Simulation summary

Task: estimate the HSE06 result for phosphorus incorporated on the selenium sublattice (site 2 of 3) in ordered PtSe1.2Te0.8 (space group P-1) (1-in-12 replacement) (remark: doubtful: it includes the strain energy of another functional's geometry).
Answer: energy of substitution 0.32 eV

Task: estimate the optB86b-vdW result for gold incorporated on the palladium sublattice in B2 PdAl (1-in-16 replacement) (remark: doubtful: it includes the strain energy of another functional's geometry).
Answer: energy of substitution 1.04 eV

Task: estimate the r2SCAN result for vacancy-ordered double perovskite K2TiCl6 (space group Fm-3m).
Answer: calculated direct gap E_g,dir 2.409 eV

Task: estimate the r2SCAN result for sulfur incorporated on the arsenic sublattice (site 2 of 2) in Y4SiAs2Se (space group I-4m2) (1-in-8 replacement).
Answer: a 5.806 Å, cell length c 11.60 Å, mean distance between the dopant and its 6 nearest neighbours 2.889 Å and relative change in volume per atom -0.825 %

Q: What does r2SCAN+D3(BJ) give for LuClBr2 (space group C2/m) (remark: doubtful)?
A: The conduction-band effective mass is 1.16 m_0.

Q: What does r2SCAN give for a (001) film of GeTe2 (≈12-Å-thick layer)?
A: The calculated band gap E_g is 0.60 eV.

Task: estimate the PBEsol result for Co8In (space group I4/mmm) (remark: without LO-TO splitting).
Answer: maximum zone-center phonon frequency (no LO-TO splitting) 301 cm⁻¹

Q: What does HSE06+D3(BJ) give for a neutral native tellurium interstitial in Sr3Sb2S4Te2 (space group R-3m) (33-atom supercell)?
A: The calculated largest energy gap near the Fermi level is 1.126 eV and the calculated E_LUMO − E_HOMO is 1.126 eV.

Task: estimate the MVS result for lead incorporated on the calcium sublattice in CaCuBN (space group P4/nmm) (1-in-8 replacement).
Answer: mean density of states in a window of roughly ±0.4 eV centred on E_F 0.251 states/eV per atom

Q: What does SevenNet-l3i5 (machine-learned potential) give for silver incorporated on the zinc sublattice (next to 1 W, 5 Zn and 8 Zr) in Zr4WZn3 (space group P4/mmm) (1-in-12 replacement) (remark: doubtful: it relaxed to a cell whose proportions differ from the given one's by over 8%)?
A: The energy of substitution is 0.47 eV.

Q: What does r2SCAN give for Pd3AgHg3 (space group C2/m)?
A: The E_form is -0.15 eV atom⁻¹.

Task: estimate the HSE06 result for PdGa3 (space group Cmcm).
Answer: mean density of states in a window of roughly ±0.2 eV centred on E_F 0.201 states/eV per atom

Task: estimate the PET-OMat-S (machine-learned potential) result for TaCrAlC (space group P63mc).
Answer: E_form -0.32 eV atom⁻¹

Task: estimate the r2SCAN result for Cs6BiSbTe6 (space group R3m).
Answer: conduction-band effective mass 0.51 m_0

Task: estimate the HSE06 result for CaPdSeO6 (space group P312).
Answer: E_form -1.16 eV atom⁻¹

Q: What does AM05 give for Sn substituting for Ta (site 1 of 2) in TiTaC (space group R3m) (1 in 8) (remark: doubtful: it includes the strain energy of another functional's geometry)?
A: The energy of substitution is 2.67 eV.

Task: estimate the MS-B86bl result for Si substituting for Se in rock-salt MgSe (space group Fm-3m) (1 in 27).
Answer: M_tot per cell 2 μ_B and largest local magnetic moment (spin contribution) 0.416 μ_B

Q: What does PBEsol give for BaSrBi4S12 (space group C2/m)?
A: The volume per atom is 28.1 Å3/atom.

Task: estimate the r2SCAN result for Cd3Zn2Te4Se (space group Cm).
Answer: transverse elastic wave velocity in the polycrystal 1.774 km/s and θ_D from the mean sound velocity 188.3 K

Task: estimate the r2SCAN+SOC result for a neutral silicon-site vacancy (site 2 of 6) in SnSi6 (space group C2/m) (42-atom supercell).
Answer: calculated E_LUMO − E_HOMO 0.000 eV

Task: estimate the HSE06 result for zinc incorporated on the germanium sublattice in Y2GeO5 (space group C2/c) (1-in-4 replacement).
Answer: a 15.08 Å, unit cell dimension b 6.806 Å, cell length c 10.44 Å, mean distance between the dopant and its 4 nearest neighbours 1.897 Å and relative change in volume per atom -0.640 %

Task: estimate the PBEsol result for a neutral lanthanum-on-manganese antisite defect in LaMnSi (space group P4/nmm) (24-atom supercell).
Answer: average outward displacement of the defect's nearest neighbors 0.408 Å and largest displacement of a host atom 0.412 Å

Q: What does PBEsol give for the (11-20) surface of Li2BaSrSb2 (space group P-3m1) (7.2 Å film)?
A: The E_vac − E_VBM is 3.54 eV.

Task: estimate the r2SCAN result for a (10-10) slab of Sc6MoAs2 (space group P-62m) (d_slab = 18.8 Å).
Answer: mean density of states in a window of roughly ±0.2 eV centred on E_F 0.702 states/eV per atom

Task: estimate the r2SCAN result for a neutral germanium-site vacancy (site 9 of 10) in SnGe5 (space group P1) (36-atom supercell).
Answer: average outward displacement of the defect's nearest neighbors -0.408 Å and largest displacement of a host atom 0.475 Å

Task: estimate the HSE06 result for Ag substituting for Cu (7-fold site) in Sc3Cu7Zn2 (space group R-3m) (4.76% Ag).
Answer: mean density of states in a window of roughly ±0.4 eV centred on E_F 0.510 states/eV per atom

Q: What does PBEsol give for a (100) slab of BaCoGe (space group P4/nmm) (d_slab = 14.0 Å)?
A: The magnetic moment is 0.02 μB per atom.

As measured, WS2 (R3m) has a smallest direct gap of 2.06 eV (3R, 77 K, A exciton transition energy, exciton binding not added).
Task: estimate the r2SCAN+rVV10 result for rhombohedral WS2.
Answer: calculated direct gap E_g,dir 1.972 eV

Q: What does rVV10 give for a (001) slab of Bi3Te2Se2 (space group C2/m) (d_slab = 14.8 Å)?
A: The mean density of states in a window of roughly ±0.2 eV centred on E_F is 0.382 states/eV per atom.

Q: What does GAM give for a neutral In-on-Pd antisite in PdIn2 (space group I4/mcm) (24-atom cell, Pd-rich) (remark: doubtful: it includes the strain energy of another functional's geometry)?
A: The formation energy E_f is 2.72 eV.

Task: estimate the r2SCAN result for gallium incorporated on the mercury sublattice in Cd3HgS2Se2 (space group R3m) (1-in-4 replacement).
Answer: calculated largest energy gap near the Fermi level 0.471 eV and calculated E_LUMO − E_HOMO 0.000 eV

Q: What does PBEsol give for a neutral zirconium-on-vanadium antisite defect in Zr2V3W (space group R-3m) (supercell size: 24 atoms, reference: pure elements)?
A: The formation energy E_f is 0.77 eV.